Mo growth on Mo(321) by thermal ALD with sequential exposures to MoO2(acetylacetonate)2 and SiH4, doses: 10 Pa for 2 s then 100 Pa for 10 s, with 5 s purges, acac: acetylacetonate
functional: a mean-field microkinetic model on r²SCAN+rVV10//rev-vdW-DF2 (worse than guessing on published processes)
remark: this model missed its lab check; every site acts as a step edge in the model; the precursor already loosens a ligand as it lands; the model has no sink for the precursor's carbon, so any that stays limits growth; saturation is unsure, as dense layers rebuild the surface; no growth of Mo, with solid MoSi2 favoured; that may be false, as this functional puts deposition too far uphill
net growth per cycle (GPC) of Mo at 100 °C: 0.00 atoms/nm²
net growth per cycle (GPC) of Mo at 300 °C: 0.00 atoms/nm²
net growth per cycle (GPC) of Mo at 400 °C: 0.00 atoms/nm²